Computed values

* triclinic CuAu₂F₈ (P1̄): HSE06 calculated min. direct gap 3.65 eV, bandgap calculated with spin–orbit coupling (SOC) 3.59 eV
* orthorhombic NiRhGe (Pnma): r²SCAN lightness (L*) 75, colour parameter a* 4, CIELAB b* (+ yellow, − blue) 0.00, C* 4
* monoclinic C₁₂H₁₅ClO₃S (C2): r2SCAN + SOC energy separation of the spin-split valence bands 0.00 meV, spin-orbit-induced spin splitting in the conduction band 0.00 meV
* Pd8Al2Te (C2/m): r²SCAN Pd 4d PDOS per atom integrated over occupied states 9.4, Pd 4d-band center vs. EF (occupied states) -2.93 eV, Al 3p PDOS per atom integrated over occupied states 2.0, Al 3p-band center vs. EF (occupied states) -3.83 eV, Te 5s PDOS per atom integrated over occupied states 1.7, Te 5s-band center vs. EF (occupied states) -12.69 eV